When In substituting for Fe in B2 CoFe (1 of 16 replaced) is calculated with r²SCAN, the N(E) within ~0.4 eV of EF is 0.352 states/eV per atom, the spin polarization P close to the Fermi level is -26.87 %, the total magnetic moment per cell is 73.43 Bohr magnetons and the largest local spin magnetic moment μ_spin is 3.112 Bohr magnetons.
We ran HSE on the (001) facet of β-LiSn (slab thickness = 17.1 Å) (remark: doubtful: it includes the strain energy of another functional's geometry) and found that its surface energy is 0.73 J/m2.
When the (10-10) facet of Al7 Zn2 (P-31m, No. 162) (slab thickness = 8.5 Å) is calculated with HISS, the theoretical electronic band gap is 0.00 eV.
We ran HSE on TiNiCuAl (Imm2) and found that its N(E) within ~0.4 eV of EF is 0.356 states/eV per atom.
When a neutral S monovacancy (site 3 of 6) in Cd5 Mg3 S6 Se2 (Cm, No. 8) (pure-element reservoirs, 32-atom supercell) is calculated with PET-MAD-S 1.6 (machine-learned potential), the energy of formation is 3.15 eV.
We ran r²SCAN on Ag substituting for Au in AuAl (Pnma) (6.25% Ag) (remark: doubtful: the cells may differ in a second way, such as a distortion that only some of them made, so their differences needn't come from the stated change) and found that its N(E) within ~0.4 eV of EF is 0.230 states/eV per atom.
When Cd substituting for Pt in A15 V3Pt (Pm-3n, No. 223) (1 of 8 replaced) is calculated with r²SCAN, the N(E) within ~0.4 eV of EF is 1.135 states/eV per atom.
When La2Pd4Ge3As (P4mm) is calculated with optB88-vdW, the N(E) within ~0.4 eV of EF is 0.490 states/eV per atom.
We ran PET-MAD-S 1.6 (machine-learned potential) on Ga1 Ge2 V5 (I4/mcm, No. 140) and found that its heat of formation is -0.41 eV atom⁻¹.
When the (001) surface of PdNi (C2/m) (13.0 Å film) is calculated with r²SCAN, the magnetic moment is 0.60 μB per atom.
We ran DFT-LDA on Mn1 Ni2 (I4_1/amd, No. 141) and found that its magnetic moment is 1.49 μB per atom.
We ran r²SCAN on a neutral P antisite on the Mn site in Fe1 Mn1 P2 Zr1 (I-4m2, No. 119) (simulation box of 25 atoms) and found that its N(E) within ~0.4 eV of EF is 0.502 states/eV per atom.